The Ge_Hf× defect in SnHf₂GeO₈ [Cmmm] (24 atoms per supercell) was studied in HSE06@PBE, where its theoretical largest E_g near the Fermi energy equals 3.552 eV and its theoretical gap between the highest occupied and lowest unoccupied levels equals 3.552 eV.
Within DFT (PBE), the Si_N defect in AlScN₂ [R3̄m] (7.14% Si doping) is found to have an a-axis length of 3.149 angstrom, a lattice parameter c of 14.96 angstrom, a ⟨d_NN⟩ (dopant site, 6-fold coordination) of 2.463 angstrom and a change in average atomic volume of 7.078 %.